Calculated properties

Formula, Symmetry, Theory, Remark, Maximum absolute site-projected moment within Ni spheres [Bohr magnetons], observed
orthorhombic holmium nickelate (HoNiO3), Pnma, DFT-HSE06, 4f moments left out, 1.09, "HoNiO3 (perovskite, P21/c): ordered moment 0.6 μB (for Ni, Ni(2) site, magnetic structure refinement)"